Relaxed structures from a DFT study of the aqueous equilibrium [Hf(OH)4(H2O)2] + C6H6O ⇌ [Hf(C6H5O)(OH)3(H2O)2] + H2O; ligand, in any protonation state: phenolate

They can include metastable forms and fragments. Learned potentials proposed many of the starting structures.

A dissolved species (6 C, 12 H, 1 Hf and 6 O atoms, singlet), relaxed in B3LYP-D4 in a continuum of water:
25
pbc="F F F"
Hf 1.541 -0.778 1.519
O 0.949 0.642 0.162
C -0.04 1.006 -0.663
C -1.113 1.793 -0.196
C -2.149 2.159 -1.061
C -2.137 1.754 -2.4
C -1.071 0.977 -2.869
C -0.03 0.604 -2.015
H -1.115 2.119 0.847
H -2.973 2.77 -0.681
H -2.948 2.043 -3.073
H -1.046 0.657 -3.915
H 0.808 0.005 -2.382
O -0.762 -0.726 1.949
O 3.439 -1.042 0.877
O 1.376 -2.465 2.635
O 0.846 -2.201 -0.223
O 1.965 0.471 3.044
H -1.224 -1.553 2.159
H -1.347 -0.23 1.352
H 3.676 -1.584 0.113
H 0.587 -2.99 2.82
H 0.409 -3.034 0.018
H 0.33 -1.829 -0.958
H 2.03 1.431 2.941

A dissolved species (6 C, 10 H, 1 Hf and 5 O atoms, singlet), relaxed in B3LYP-D4 in a continuum of water:
22
pbc="F F F"
Hf -1.466 -1.062 -0.977
O -0.739 0.433 0.142
C 0.349 0.973 0.717
C 1.603 0.338 0.627
C 2.726 0.913 1.229
C 2.62 2.123 1.926
C 1.372 2.753 2.016
C 0.243 2.188 1.419
H 1.68 -0.605 0.08
H 3.693 0.41 1.149
H 3.5 2.57 2.394
H 1.275 3.698 2.558
H -0.732 2.677 1.487
O -0.784 -2.601 0.133
O -3.402 -0.524 -0.914
O -2.299 -2.859 -2.182
O -0.394 -0.597 -2.618
H -2.831 -2.67 -2.972
H -0.059 -2.453 0.757
H -0.528 -1.033 -3.471
H -4.153 -1.116 -1.063
H -1.673 -3.556 -2.438

A dissolved species (6 C, 14 H, 1 Hf and 7 O atoms, singlet), relaxed in B3LYP-D4 in a continuum of water:
28
pbc="F F F"
Hf 0.324 0.452 -1.401
O -0.807 -0.452 0.075
C -0.779 -0.512 1.412
C -1.39 0.493 2.191
C -1.365 0.419 3.587
C -0.733 -0.649 4.234
C -0.121 -1.648 3.464
C -0.139 -1.583 2.069
H -1.888 1.323 1.684
H -1.847 1.205 4.175
H -0.716 -0.704 5.325
H 0.379 -2.487 3.956
H 0.339 -2.36 1.466
O -0.88 2.007 -1.993
O 0.544 0.294 -3.807
O 1.182 1.428 0.184
O 2.156 1.746 -2.163
O 1.578 -1.166 -1.711
O -1.406 -0.862 -2.4
H -1.407 2.027 -2.802
H -1.675 -1.598 -1.827
H 2.685 2.016 -1.394
H 0.586 1.145 -4.272
H 0.771 1.346 1.057
H 1.687 -1.762 -0.957
H 2.775 1.337 -2.789
H -1.177 -1.248 -3.261
H 1.323 -0.205 -4.103

A dissolved species with 12 outer waters (6 C, 36 H, 1 Hf and 18 O atoms, singlet), relaxed in B3LYP-D4 in a continuum of water:
61
pbc="F F F"
Hf 0.883 0.974 0.117
O 0.868 2.286 -1.445
C 0.288 2.553 -2.623
C -0.926 3.267 -2.679
C -1.548 3.505 -3.908
C -0.974 3.045 -5.099
C 0.241 2.349 -5.047
C 0.871 2.104 -3.825
H -1.371 3.629 -1.749
H -2.492 4.056 -3.934
H -1.464 3.23 -6.058
H 0.703 1.987 -5.97
H 1.813 1.553 -3.78
O -1.362 1.016 -0.256
O 2.872 0.567 0.178
O 0.382 -0.608 1.363
O 0.747 -0.606 -1.59
O 0.781 2.313 1.64
H -1.929 0.243 0.039
H -1.667 1.258 -1.145
H 3.294 0.189 -0.618
H -0.549 -0.822 1.523
H 0.702 -1.523 -1.213
H -0.025 -0.521 -2.223
H 0.82 3.272 1.524
O 0.81 -2.868 -0.066
H 0.81 -2.112 0.575
H -0.062 -3.274 0.119
O -1.308 -0.434 -3.29
H -2.191 -0.434 -2.843
H -1.249 0.418 -3.749
O 0.932 -1.091 3.928
H 0.869 -0.899 2.953
H 1.884 -1.296 4.087
O -0.541 1.37 3.88
H -0.102 1.76 3.084
H 0.03 0.606 4.104
O -2.907 -0.936 0.619
H -2.945 -0.653 1.57
H -2.515 -1.841 0.654
O -1.233 -2.716 3.656
H -0.375 -2.257 3.853
H -1.377 -3.339 4.384
O 4.398 0.356 2.365
H 5.313 0.285 2.056
H 3.845 0.422 1.536
O -2.698 -0.326 3.266
H -2.276 -1.181 3.503
H -1.988 0.341 3.426
O -1.733 -3.415 1.027
H -2.312 -4.191 0.993
H -1.537 -3.271 1.985
O 3.65 -1.514 4.196
H 3.96 -0.88 3.498
H 3.915 -2.39 3.878
O 3.42 -0.514 -2.446
H 2.451 -0.606 -2.318
H 3.75 -1.424 -2.496
O -3.756 -0.575 -2.028
H -3.6 -0.664 -1.063
H -4.29 0.229 -2.121

A dissolved species with 12 outer waters (6 C, 36 H, 1 Hf and 18 O atoms, singlet), relaxed in B3LYP-D4 in a continuum of water:
61
pbc="F F F"
Hf 0.166 0.222 -0.283
O -0.622 1.554 -1.649
C -1.715 1.896 -2.349
C -2.325 3.149 -2.139
C -3.464 3.506 -2.864
C -4.018 2.628 -3.804
C -3.414 1.383 -4.015
C -2.27 1.015 -3.298
H -1.894 3.829 -1.4
H -3.926 4.482 -2.69
H -4.91 2.912 -4.368
H -3.833 0.689 -4.748
H -1.789 0.05 -3.473
O -1.924 -0.613 -0.451
O 2.111 0.78 -0.56
O 0.434 -1.452 0.912
O 0.498 -1.213 -2.06
O -0.18 1.402 1.346
H -2.197 -1.555 -0.219
H -2.486 -0.326 -1.189
H 2.559 0.489 -1.376
H 1.156 -1.445 1.574
H 1.412 -1.137 -2.447
H 0.389 -2.153 -1.781
H -0.204 2.381 1.242
O 3.888 -0.692 0.981
H 3.382 -1.053 1.74
H 3.239 -0.118 0.505
O 1.322 1.113 3.577
H 0.712 1.206 4.323
H 0.756 1.221 2.765
O 4.206 -2.502 -1.015
H 5.151 -2.691 -1.115
H 4.142 -1.894 -0.23
O 2.257 -1.419 3.131
H 1.924 -0.525 3.392
H 1.68 -2.062 3.606
O 3.041 -0.826 -2.792
H 3.389 -0.877 -3.695
H 3.558 -1.477 -2.249
O 1.444 3.455 -1.275
H 0.641 3.006 -1.612
H 1.946 2.681 -0.941
O -1.502 -2.12 2.649
H -1.879 -1.237 2.875
H -0.788 -1.881 1.994
O -0.034 4.164 0.954
H 0.575 4.035 0.187
H 0.509 4.577 1.642
O 0.411 -3.115 4.341
H 0.24 -2.881 5.266
H -0.365 -2.761 3.836
O -2.543 -3.077 0.248
H -1.719 -3.491 -0.089
H -2.345 -2.897 1.196
O 0.064 -3.55 -0.664
H 0.694 -4.281 -0.584
H 0.312 -2.883 0.039
O -2.252 0.549 2.93
H -1.512 0.897 2.367
H -2.1 0.933 3.806
